Relaxed structures from a DFT study of these cases:
- the reaction HfH3* + F* + H2(g) → HfH4* + HF(g) at a top Hf atom (originally bonded to 6 F) on amorphous HfF4
- the reaction HfH4* → Hf vacancy + HfH4(g) at a top Hf atom (originally bonded to 6 F) on amorphous HfF4
- the reaction Hf* + 4 F* → Hf vacancy + HfF4(g) at a top Hf atom (originally bonded to 6 F) on amorphous HfF4
- the reaction Hf* + 4 F* + 4 H2(g) → Hf vacancy + HfH4(g) + 4 HF(g) at a top Hf atom (originally bonded to 6 F) on amorphous HfF4
- the reaction HfH3* + F* + SiH4(g) → HfH4* + SiH3F(g) at a top Hf atom (originally bonded to 6 F) on amorphous HfF4
- the reaction Hf* + 4 F* + 4 SiH4(g) → Hf vacancy + HfH4(g) + 4 SiH3F(g) at a top Hf atom (originally bonded to 6 F) on amorphous HfF4
- a top Hf atom (originally bonded to 6 F) carrying 3 H (the surface has 3 F fewer) on amorphous HfF4
- a top Hf atom (originally bonded to 6 F) carrying 4 H (the surface has 4 F fewer) on amorphous HfF4

They can include metastable forms and reference structures, such as a clean host or a free molecule. Learned potentials proposed many of the starting structures, and made any amorphous part.

A slab (F80H4Hf21), relaxed in r2SCAN+rVV10 with the first 41 atoms held:
105
Lattice="11.8 0 0 0 11.8 0 0 0 30" pbc="T T F"
F 5.717 9.584 6
F 1.492 7.548 6.907
F 9.397 2.659 7.144
F 1.214 11.111 7.293
F 5.964 4.958 7.647
F 2.848 3.16 7.697
F 9.274 11.02 7.718
F 5.382 11.571 7.737
F 3.58 6.214 7.822
F 3.494 8.928 7.803
Hf 5.394 9.531 7.841
F 5.854 7.575 8.051
F 11.416 1.073 8.326
F 5.754 2.096 8.572
F 0.294 3.442 8.555
F 7.288 9.639 8.612
F 8.407 6.707 8.658
Hf 2.073 7.484 8.687
Hf 10.201 2.698 8.822
F 10.072 4.825 8.817
F 11.653 7.276 8.796
F 3.118 0.094 8.944
F 1.584 5.478 9.087
Hf 5.205 5.897 9.073
Hf 1.021 11.507 9.11
F 1.482 9.423 9.271
Hf 2.189 3.504 9.42
Hf 8.826 10.73 9.517
Hf 5.036 0.693 9.615
F 9.318 0.978 9.594
F 9.474 8.8 9.646
Hf 9.971 6.732 9.745
F 4.931 10.3 9.732
F 11.016 10.793 9.744
F 8.427 3.249 9.844
F 3.878 7.447 9.807
F 1.375 1.622 9.867
F 7.02 11.754 9.894
F 3.743 4.77 10.005
F 3.712 2.307 10.123
F 6.196 4.356 10.172
F 6.108 6.826 10.679
F 10.853 2.645 10.89
F 1.579 7.272 10.854
F 10.926 5.273 11.001
F 8.575 6.406 11.137
F 5.978 1.953 11.179
F 1.611 11.236 11.167
F 1.23 3.752 11.302
F 10.98 7.674 11.322
F 7.617 8.833 11.422
F 4.154 0.196 11.483
Hf 7.311 3.429 11.517
F 9.222 11.121 11.684
F 8.308 1.624 11.92
F 9.14 4.044 12.165
F 6.72 5.123 12.439
F 2.233 9.137 12.442
Hf 11.256 3.907 12.482
Hf 7.294 7.264 12.586
Hf 0.746 7.653 12.661
F 11.503 9.469 12.779
F 4.593 9.963 12.845
Hf 2.896 11.031 12.754
F 0.654 5.616 12.866
F 2.342 1.252 12.993
F 3.447 4.264 13.181
H 8.612 6.005 13.22
Hf 9.086 0.484 13.377
F 10.284 2.233 13.386
F 5.276 6.865 13.381
H 8.899 8.015 13.374
F 7.119 11.544 13.448
F 7.054 3.009 13.54
F 2.57 6.901 13.591
H 10.966 7.192 13.619
F 11.075 0.023 13.69
F 4.698 2.145 13.74
F 6.643 8.927 13.718
F 0.905 3.216 13.788
F 10.448 4.875 14.152
F 1.471 10.836 14.215
F 3.943 11.646 14.412
Hf 2.805 2.6 14.485
Hf 3.993 5.808 14.481
H 7.564 6.943 14.597
F 9.322 10.589 14.551
Hf 9.46 6.678 14.709
F 0.859 8.431 14.668
Hf 5.734 10.386 14.721
Hf 11.367 10.048 14.788
F 8.212 1.442 14.949
F 5.478 4.463 14.939
Hf 6.198 2.441 15.277
F 2.669 4.448 15.424
F 4.372 9.26 15.415
F 10.242 8.467 15.511
F 5.933 0.503 15.689
F 1.823 1.554 15.692
F 4.27 2.504 16.035
F 6.957 9.989 16.103
F 4.042 6.618 16.16
F 9.143 5.907 16.419
F 11.653 10.833 16.462
F 6.973 3.141 16.821

A slab (F80H4Hf21), relaxed in r2SCAN+rVV10 with the first 41 atoms held:
105
Lattice="11.8 0 0 0 11.8 0 0 0 30" pbc="T T F"
F 5.717 9.584 6
F 1.492 7.548 6.907
F 9.397 2.659 7.144
F 1.214 11.111 7.293
F 5.964 4.958 7.647
F 2.848 3.16 7.697
F 9.274 11.02 7.718
F 5.382 11.571 7.737
F 3.58 6.214 7.822
F 3.494 8.928 7.803
Hf 5.394 9.531 7.841
F 5.854 7.575 8.051
F 11.416 1.073 8.326
F 5.754 2.096 8.572
F 0.294 3.442 8.555
F 7.288 9.639 8.612
F 8.407 6.707 8.658
Hf 2.073 7.484 8.687
Hf 10.201 2.698 8.822
F 10.072 4.825 8.817
F 11.653 7.276 8.796
F 3.118 0.094 8.944
F 1.584 5.478 9.087
Hf 5.205 5.897 9.073
Hf 1.021 11.507 9.11
F 1.482 9.423 9.271
Hf 2.189 3.504 9.42
Hf 8.826 10.73 9.517
Hf 5.036 0.693 9.615
F 9.318 0.978 9.594
F 9.474 8.8 9.646
Hf 9.971 6.732 9.745
F 4.931 10.3 9.732
F 11.016 10.793 9.744
F 8.427 3.249 9.844
F 3.878 7.447 9.807
F 1.375 1.622 9.867
F 7.02 11.754 9.894
F 3.743 4.77 10.005
F 3.712 2.307 10.123
F 6.196 4.356 10.172
F 6.198 6.86 10.59
F 1.589 7.346 10.829
F 10.871 2.753 10.882
F 10.932 5.308 10.974
F 1.74 11.224 11.126
F 6.023 1.936 11.162
F 1.296 3.799 11.31
F 8.656 6.526 11.303
F 10.998 7.705 11.325
F 7.384 8.971 11.383
F 4.181 0.221 11.478
Hf 7.33 3.422 11.553
F 9.05 11.073 11.6
F 8.408 1.676 12.023
F 11.312 0.431 12.147
F 9.153 4.093 12.203
F 6.854 5.178 12.404
Hf 7.084 7.365 12.439
Hf 11.352 3.976 12.465
F 2.288 9.25 12.485
Hf 0.796 7.767 12.649
F 0.614 5.707 12.839
F 11.516 9.528 12.829
Hf 2.922 11.143 12.79
F 4.664 10.052 12.87
F 2.349 1.341 13.001
Hf 9.679 0.527 13.122
F 5.205 6.947 13.117
H 8.865 7.896 13.208
F 3.959 4.433 13.365
F 2.566 6.942 13.389
F 10.498 2.436 13.488
F 6.744 2.942 13.505
H 11.078 7.3 13.695
F 4.584 1.425 13.791
F 1.086 3.382 13.761
F 6.772 8.849 13.887
F 6.574 11.551 13.944
F 10.374 5.032 14.107
H 7.729 6.42 14.143
F 9.485 10.503 14.055
F 1.283 11.061 14.056
Hf 3.056 2.808 14.351
F 8.385 1.25 14.616
Hf 9.519 6.777 14.62
F 0.965 8.542 14.661
F 10.972 0.325 14.787
Hf 3.928 6.231 14.771
F 3.593 10.953 14.777
Hf 5.477 10.058 14.904
Hf 11.434 10.117 14.889
Hf 6.366 1.628 15.049
F 4.389 8.37 14.993
F 2.768 4.552 15.396
F 10.158 8.538 15.441
F 4.837 2.957 15.507
F 5.587 5.699 15.506
F 2.384 1.8 15.783
F 5.512 0.09 16.062
H 9.034 6.36 16.33
F 2.968 6.835 16.281
F 6.446 9.502 16.422
F 7.112 2.292 16.628
F 0.074 10.309 16.695

A slab (F80H4Hf21), relaxed in r2SCAN+rVV10 with the first 41 atoms held:
105
Lattice="11.8 0 0 0 11.8 0 0 0 30" pbc="T T F"
F 5.717 9.584 6
F 1.492 7.548 6.907
F 9.397 2.659 7.144
F 1.214 11.111 7.293
F 5.964 4.958 7.647
F 2.848 3.16 7.697
F 9.274 11.02 7.718
F 5.382 11.571 7.737
F 3.58 6.214 7.822
F 3.494 8.928 7.803
Hf 5.394 9.531 7.841
F 5.854 7.575 8.051
F 11.416 1.073 8.326
F 5.754 2.096 8.572
F 0.294 3.442 8.555
F 7.288 9.639 8.612
F 8.407 6.707 8.658
Hf 2.073 7.484 8.687
Hf 10.201 2.698 8.822
F 10.072 4.825 8.817
F 11.653 7.276 8.796
F 3.118 0.094 8.944
F 1.584 5.478 9.087
Hf 5.205 5.897 9.073
Hf 1.021 11.507 9.11
F 1.482 9.423 9.271
Hf 2.189 3.504 9.42
Hf 8.826 10.73 9.517
Hf 5.036 0.693 9.615
F 9.318 0.978 9.594
F 9.474 8.8 9.646
Hf 9.971 6.732 9.745
F 4.931 10.3 9.732
F 11.016 10.793 9.744
F 8.427 3.249 9.844
F 3.878 7.447 9.807
F 1.375 1.622 9.867
F 7.02 11.754 9.894
F 3.743 4.77 10.005
F 3.712 2.307 10.123
F 6.196 4.356 10.172
F 6.267 6.837 10.545
F 10.868 2.741 10.88
F 1.617 7.37 10.853
F 10.919 5.287 10.958
F 1.718 11.221 11.13
F 6.017 1.927 11.169
F 1.312 3.77 11.313
F 8.673 6.572 11.328
F 11.01 7.67 11.378
F 4.15 0.249 11.473
Hf 7.323 3.417 11.544
F 7.372 8.892 11.507
F 9.037 11.065 11.6
F 8.399 1.665 12.018
F 11.302 0.403 12.153
F 9.132 4.095 12.205
F 6.715 5.144 12.363
Hf 11.357 3.979 12.452
Hf 7.038 7.274 12.527
F 2.299 9.256 12.516
F 0.662 5.711 12.742
F 4.968 7.164 12.719
Hf 0.828 7.776 12.674
Hf 2.891 11.183 12.789
F 11.49 9.491 12.866
F 4.632 10.127 12.885
F 2.372 1.399 13.021
Hf 9.667 0.53 13.12
F 4.177 4.47 13.314
F 10.504 2.43 13.469
F 6.775 2.943 13.511
H 8.718 8.006 13.461
F 2.512 6.93 13.593
H 8.175 6.048 13.678
F 4.594 1.484 13.819
F 1.103 3.411 13.76
H 11.235 7.228 13.838
F 6.625 8.803 13.965
F 1.235 11.12 14.016
F 6.554 11.535 14.003
F 10.486 5.002 14.093
F 9.474 10.519 14.061
Hf 3.084 2.912 14.324
Hf 4.192 6.279 14.549
F 8.368 1.252 14.625
F 6.174 6.287 14.58
Hf 9.597 6.761 14.595
F 1.002 8.63 14.698
F 10.94 0.353 14.807
F 3.528 11.004 14.792
F 4.206 8.399 14.908
Hf 5.386 10.078 14.927
Hf 11.423 10.149 14.91
Hf 6.364 1.649 15.058
F 2.79 4.748 15.192
F 10.191 8.569 15.447
F 4.891 3.105 15.46
F 2.471 1.961 15.809
F 5.466 0.138 16.075
H 9.176 6.3 16.305
F 4.261 6.356 16.426
F 6.177 9.466 16.52
F 7.093 2.321 16.644
F 0.082 10.366 16.712

A slab (F80H4Hf21), relaxed in r2SCAN+rVV10 with the first 41 atoms held:
105
Lattice="11.8 0 0 0 11.8 0 0 0 30" pbc="T T F"
F 5.717 9.584 6
F 1.492 7.548 6.907
F 9.397 2.659 7.144
F 1.214 11.111 7.293
F 5.964 4.958 7.647
F 2.848 3.16 7.697
F 9.274 11.02 7.718
F 5.382 11.571 7.737
F 3.58 6.214 7.822
F 3.494 8.928 7.803
Hf 5.394 9.531 7.841
F 5.854 7.575 8.051
F 11.416 1.073 8.326
F 5.754 2.096 8.572
F 0.294 3.442 8.555
F 7.288 9.639 8.612
F 8.407 6.707 8.658
Hf 2.073 7.484 8.687
Hf 10.201 2.698 8.822
F 10.072 4.825 8.817
F 11.653 7.276 8.796
F 3.118 0.094 8.944
F 1.584 5.478 9.087
Hf 5.205 5.897 9.073
Hf 1.021 11.507 9.11
F 1.482 9.423 9.271
Hf 2.189 3.504 9.42
Hf 8.826 10.73 9.517
Hf 5.036 0.693 9.615
F 9.318 0.978 9.594
F 9.474 8.8 9.646
Hf 9.971 6.732 9.745
F 4.931 10.3 9.732
F 11.016 10.793 9.744
F 8.427 3.249 9.844
F 3.878 7.447 9.807
F 1.375 1.622 9.867
F 7.02 11.754 9.894
F 3.743 4.77 10.005
F 3.712 2.307 10.123
F 6.196 4.356 10.172
F 6.083 6.784 10.726
F 1.548 7.341 10.841
F 10.848 2.733 10.878
F 10.955 5.317 10.974
F 8.585 6.325 11.145
F 1.745 11.296 11.121
F 6.013 1.925 11.187
F 1.269 3.765 11.319
F 10.936 7.719 11.347
F 7.616 8.735 11.395
F 4.191 0.25 11.548
Hf 7.334 3.398 11.532
F 9.088 11.027 11.598
F 11.379 0.397 12.13
F 8.399 1.602 12.052
F 9.156 4.033 12.196
F 2.132 9.284 12.441
Hf 11.297 3.991 12.467
F 6.759 5.046 12.469
Hf 7.313 7.202 12.59
Hf 0.721 7.751 12.651
F 0.663 5.695 12.827
F 4.478 9.953 12.833
Hf 2.858 11.15 12.796
F 11.456 9.531 12.891
F 3.542 4.573 13.046
Hf 9.742 0.476 13.087
F 2.555 1.392 13.239
H 8.586 5.944 13.297
H 8.94 7.951 13.306
F 2.566 7.065 13.437
F 10.447 2.381 13.467
F 6.875 2.861 13.544
F 5.415 6.72 13.546
F 6.646 8.97 13.639
H 11.014 7.248 13.7
F 0.952 3.266 13.776
F 6.388 11.618 13.758
F 9.457 10.501 14.104
F 10.502 4.933 14.151
F 1.335 10.988 14.163
F 4.653 1.967 14.392
Hf 2.91 3.16 14.372
H 7.614 7.045 14.617
F 8.457 1.084 14.728
Hf 3.865 6.242 14.723
Hf 9.483 6.693 14.722
F 0.916 8.484 14.699
F 3.753 11.226 14.712
F 11.026 0.279 14.757
Hf 5.451 10.007 14.802
F 4.148 8.464 14.931
Hf 11.392 10.053 14.949
Hf 6.521 1.531 15.027
F 2.226 5.028 15.107
F 4.579 4.357 15.183
F 10.15 8.522 15.546
F 2.57 2.485 16.091
F 5.839 11.749 16.085
F 6.351 9.246 16.275
F 9.169 5.93 16.437
F 6.761 2.576 16.554
F 3.939 6.573 16.567
F 0.098 10.329 16.734
